Ru<sub>4</sub>Co<sub>5</sub> in I4/mmm, no. 139 was studied in DFT-PBEsol, where its formation energy equals 0.15 eV atom⁻¹.